{"formula": "YLuAl2O6", "sg": "P-3m1", "case": "biaxially strained by +0.8% in the (10-10) plane", "xc": "MACE-MPA-0+D3(BJ) (machine-learned potential)", "V/N [Å^3/atom]": 12}
{"formula": "PbSi5N8", "sg": "R-3m", "case": "keeping the GeSi5N8 lattice", "xc": "PBE0@PBE", "calculated electronic band gap [eV]": 3.2}
{"formula": "zinc-blende GaBi", "case": "biaxially strained by -1% in the (110) plane", "xc": "PET-MAD-S 1.6 (machine-learned potential)", "V/N [Å^3/atom]": 32}
{"formula": "AgBiNF", "sg": "P3m1", "xc": "optB88-vdW", "hole effective mass (harmonic mean over directions) [m_e]": 1.073}
{"formula": "Ga2InAsSb2", "sg": "I-4m2", "xc": "DFT-PBEsol", "remark": "doubtful: the k-mesh, or the interpolation on it, may be too coarse", "average DOS within approximately ±0.2 eV of the Fermi level [states/eV per atom]": 0.385}
{"formula": "Ti2AlCu", "sg": "P4mm", "case": "keeping the Ti2CoCu lattice", "xc": "DFT (r2SCAN)", "average DOS within approximately ±0.2 eV of the Fermi level [states/eV per atom]": 0.786, "average electron speed at the Fermi level [10⁵ m/s]": 2.959}
{"formula": "Li", "sg": "Im-3m", "xc": "PW91", "C44 [GPa]": 13.19, "ν (Hill average)": 0.358, "experiment": "C44 8.8 GPa (A2, single crystal, 298 K, adiabatic), Poisson's ratio 0.3734 (cubic, 298 K)"}
{"formula": "Ge2BiSb3Te8", "sg": "Cm", "case": "ε_[100] = -1.6%, uniaxial", "xc": "MACE-MPA-0 (machine-learned potential)", "V/N [Å^3/atom]": 34}